Formula, System, Method, Remark, Result
O_i point defect near the interface of a-SiO₂ on a-InGaZnO₄, "2.9 Å into the amorphous InGaZnO4 from interface 2, bonded to 2 O + 1 Zn at charge +2, bonded to 1 In + 1 Si + 2 Zn at charge -2, Fermi level at the VBM of amorphous InGaZnO4, against O2 molecules", HSE06, one site in one model; its depth differs with its charge; not checked against measurements, defect formation energy in charge state +1 -0.30 eV; defect formation energy in charge state -1 3.11 eV
gas-phase reaction AgBr → Ag + Br, -, a collision-limit estimate on ωB97M(2)//PBE0-D3(BJ), not checked against measurements, "upper-bound log10 k(p→∞) at 200 °C, with k in s⁻¹ -16.0; upper-bound log10 k(p→∞) at 300 °C, with k in s⁻¹ -10.7; upper-bound log10 k(p→∞) at 400 °C, with k in s⁻¹ -7.0"